Computed values

Fe12Ga2SiGe (I4/mmm) (spin-restricted) was studied in optPBE-vdW, where its density of states within about 0.4 eV of the Fermi energy equals 1.809 states/eV per atom.